Ta3Pd (Cmmm, no. 65), (100) surface, 6.9 Å slab
functional: r2SCAN+SOC
workfunction: 4.08 eV

ZrTiSe2Te2 (Pm), sheet, 2 layers
functional: DFT (LDA)
workfunction: 5.29 eV

WPd3, (100)-oriented film, approximately 9 Å in thickness, {0001}-oriented in the parent hexagonal frame, platinum in place of the outermost palladium
functional: DFT-r2SCAN
workfunction: 5.35 eV

La5P4S (I4/mmm, no. 139), (100) surface, 8.4 Å slab
functional: DFT-r2SCAN
workfunction: 2.59 eV

NdIrP (I41md), (110) surface, 4.3 Å film
functional: PBEsol+SOC
workfunction: 3.22 eV

MgZrZn2 (P4/mmm, no. 123), (110) surface, 6.5 Å slab
functional: DFT-r2SCAN
workfunction: 3.79 eV

MgRuRhSi (F-43m, no. 216), (110) surface, 10.5 Å slab
functional: DFT-HSE06
workfunction: 4.26 eV

Ti4Fe (I4/m, no. 87), (101) surface, 11.0 Å slab
functional: DFT-r2SCAN
workfunction: 3.24 eV

Sc2AsSe, (11-20)-oriented film, approximately 10 Å thick, {110} in cubic notation
functional: DFT (LDA)
workfunction: 3.64 eV

K2NaZnF6 (Fm-3m), (110) surface, 11.7 Å film
functional: DFT-PBEsol
workfunction: 7.53 eV

ZrAuGa (P-6m2, no. 187), (11-20) surface, 6.5 Å slab
functional: DFT-HSE06
workfunction: 4.49 eV

CaMgYZn (P4mm), (110) surface, 7.6 Å film
functional: r2SCAN+SOC
workfunction: 3.17 eV